Calculated properties

BaCaS2O8 (space group R-3) / MACE-MPA-0 (machine-learned potential) / E_f: -2.38 eV per atom